First-principles data

α-cristobalite SiO2(101) with 4.9 single silanols per nm², gain peak (mostly the antisymmetric N-C stretch of CH3 bonded to N; the lower in wavenumber of 2 such) in the infrared difference spectrum (after less before, reacting groups only, field normal to the surface, 20 cm-1 line width) of the step Hf-O-H* + SiH(NMe2)3 → Hf-O-SiH(NMe2)2* + HNMe2 (earlier: HfCl4 binds at O-H and loses Cl as HCl, then H2O replaces the grafted group's Cl with OH, releasing HCl (three times)), 1.6 nm² cell by r2SCAN+rVV10 (remark: not checked against measurements; the product may have lower forms) -> IR intensity gain per cell, expressed as a single line of equal peak height 14 km/mol